## tetragonal C2 Ge1 Si1 (P-4m2, No. 115), at 5 GPa
PBEsol on HSE06 bands with spin–orbit coupling results
remark: doubtful
isotropic average of the electron mobility at room temperature: 1557 cm² V⁻¹ s⁻¹
electron mobility in the ab plane at room temperature: 1173 cm² V⁻¹ s⁻¹
p-type carrier mobility at room temperature (orientational average): 416.6 cm² V⁻¹ s⁻¹
hole mobility perpendicular to the c axis at room temperature: 420.7 cm² V⁻¹ s⁻¹
μh along c at room temperature: 408.3 cm² V⁻¹ s⁻¹

## TiAu2Cu (P4mm)
HSE results
magnetic moment per atom: 0.30 μ_B/atom

## orthorhombic As2 Cd3 P1 Rb1 Zn1 (Pmm2, No. 25)
PET-OMAD-S (machine-learned potential) results
lowest zone-center optical phonon frequency (negative if imaginary): -56.19 cm^-1

## VPd3Au2 (Cmmm), on the lattice of TiPd3Au2
HSE results
remark: doubtful: the cell isn't fully relaxed
magnetic moment per atom: 0.45 μ_B/atom

## two-layer pseudowollastonite (CaSiO3) (C2/c), +1.2% uniaxial strain along [001]
HSE results
calculated band-gap energy: 6.53 eV

## MgZnO2 (P4/mmm), -3% uniaxial strain along [110]
PET-MAD-S 1.6 (machine-learned potential) results
mean atomic volume: 9.4 Å³ per atom

## orthorhombic Os1 Re1 (Pmma, No. 51)
PET-OMAD-S (machine-learned potential) results
mean atomic volume: 14.2 Å³ per atom

## rhombohedral Ge1 Si2 Sn1 (R3m, No. 160)
GFN1-xTB (tight binding) results
mean atomic volume: 24.6 Å³ per atom

## monoclinic C1 N1 Rb1 (Cc, No. 9), in the unit cell of KCN
HSE results
calculated band-gap energy: 6.63 eV

## trigonal Hg4 Se5 Te1 Zn2 (P3m1, No. 156)
GGA-PBEsol results
remark: without LO-TO splitting
top zone-centre optical mode: 214 cm^-1

## monoclinic Au2 Ca1 Ge1 Se2 Te2 (C2, No. 5)
LMBJ results
remark: doubtful
CBM effective mass: 0.97 mₑ

## K3TeH (Pm-3m)
GGA-PBEsol results
ν (Hill average): 0.199
polycrystalline longitudinal elastic wave velocity vl: 3.501 km/s
isotropic aggregate VS: 2.146 km/s
Debye temperature from elastic constants: 228.0 K

## orthorhombic H2 K1 Pd1 Rb1 (Cmcm, No. 63)
GGA-PBEsol results
hole eff. mass (directional harmonic avg.): 1.468 mₑ
isotropic shear modulus μ (Hill approximation): 9.24 GPa
isotropic Young's modulus in the Voigt–Reuss–Hill (VRH) scheme: 23.56 GPa
frequency of the highest optical mode at Γ in the computed cell: 1696 cm^-1
E_mix (ref. Rb2PdH2 and K2PdH2, both I4/mmm): 3.975 meV atom⁻¹
ν (Hill average): 0.275

## cubic H6 Ru1 Sr2 (Fm-3m, No. 225), (001) biaxial strain, ε∥ = +3%, ε⊥ = 0
GGA-PBEsol results
ε(0): 11.7

## cubic C4 Cr1 Nb3 (Pm-3m, No. 221)
MS1 results
calculated band-gap energy: 0.00 eV

## CuAgGa2Br8 (C2), at 4.5 GPa
r²SCAN results
mean atomic volume: 25.5 Å³ per atom